Within DFT-r2SCAN, monoclinic CaCu2SiSeS3 (110) in #8 is found to have a surface energy σ of 0.44 J/m2.

cubic Er4Si3 in #220 (temperature: 300, mass of: Si, mass: 87.5) was studied in Boltzmann equation in the hybrid HSE06, with Si's mass set to 87.5 (remark: without scattering by electrons; metallic, and in good metals electrons carry most of the heat; the lattice part leaves out scattering by electrons, so may be too high), where its BTE-calculated LTC along the b axis at 300 K using the HSE06 hybrid functional with one element assigned a different mass equals 3.34 W m-1 K-1 and its HSE06 phonon thermal conductivity in the c direction at 300 K from the Boltzmann transport equation with the mass of one atomic species changed equals 3.34 W m-1 K-1.

Within r2SCAN+U+rVV10, orthorhombic ScTe2 in #62 is found to have a K0 of 40 GPa.

Within HSE06+D3, Tl2SeS in Fmmm is found to have a calculated E_gap of 0.59 eV.